First-principles data

When RbCrVCl6 [P-31m, No. 162] is calculated with r²SCAN, the density ρ is 2.613 g/cm³, the ⟨dNN⟩ is 2.515 Å, the lattice constant a is 6.294 Å and the unit-cell parameter c is 14.86 Å.
When TlZnI3 [C2/m, No. 12] is calculated with rev-vdW-DF2, the energy at which optical absorption first reaches 10 per micrometre is 2.996 eV, the reflectivity at 589 nm is 20.51 %, the refractive index at a wavelength of 589 nm is 2.655, the extinction coefficient at 589 nm is 0.000, the refractive index at a wavelength of 193 nm is 1.721 and the extinction coefficient at 193 nm is 1.375.